Computed values

* Hf₃Ge₂ (P4/mbm), on the r2SCAN structure: RPA cohesion energy 6.05 eV atom⁻¹
* beta-K2SO4-type thallium selenate: r2SCAN+rVV10 cohesion energy 3.62 eV atom⁻¹
* YNaTe₄O₁₀ (P4₂/nbc): r2SCAN+rVV10 cohesion energy 4.48 eV atom⁻¹
* europium hexaboride (Pm3̄m): r2SCAN cohesion energy 6.16 eV atom⁻¹
* HgCl (I4/mmm): r2SCAN+rVV10 cohesion energy 1.77 eV atom⁻¹; vs lab value: cohesive energy = 631.21 kJ/mol for Hg2Cl2 (enthalpy of atomisation at 298.15 K)
* C49 zirconium disilicide: r2SCAN cohesion energy 5.66 eV atom⁻¹
* C14 Cr₂Ti (P6₃/mmc): r2SCAN cohesion energy 3.77 eV atom⁻¹
* filled skutterudite Fe₄CaSb₁₂: r2SCAN cohesion energy 3.10 eV atom⁻¹